With GFN1-xTB (tight binding), we obtain for Si2GeSn [R3m] (+1.5% biaxial strain in the (10-10) plane) an elastic strain energy of 4.496 meV atom⁻¹ and an average in-plane stress (tensile positive) of 1.897 GPa.
Calculations on calcite LuBO3 with HSEsol yield a theoretical energy gap of 6.89 eV.